Computed values

Task: estimate the r²SCAN+rVV10 result for CuVSb2S6 [P1].
Answer: net magnetization 0.00 T

Q: What does r2SCAN give for Ca2RhIrO6 [C2/m, No. 12]?
A: The net magnetization is 0.00 T, the abs(P(EF)) is 0.00 % and the lowest energy among non-FM spin configurations, referenced to FM is -24 meV per magnetic atom.